{"compound": "orthorhombic Fe₃Ga", "space_group": "#71", "method": "r2SCAN", "longest distance from Fe to its first shell of neighbours [Å]": 3.073}
{"compound": "monoclinic Ca₂FeCo₃Si₂P₂", "space_group": "#5", "system": "under biaxial strain of +1.2% in the (001) plane", "method": "r2SCAN", "longest distance from Fe to its first shell of neighbours [Å]": 2.239, "strain normal to the (001) plane [%]": -0.458}